DFT results

| formula | symmetry | system | method | result |
|---|---|---|---|---|
| Ni$_{4}$Au$_{5}$ | C2/m, no. 12 | ferromagnetically ordered | BEEF-vdW | density of states N(E) averaged over approximately E$_{F}$ ± 0.4 eV 1.312 states/eV per atom; maximum atom-resolved spin moment 0.313 μB |
| Cu2CdGeTe4 | I-42m | -1.2% biaxial strain in the (001) plane | hybrid DFT (HSE06) | mean atomic volume 29 Å³ per atom |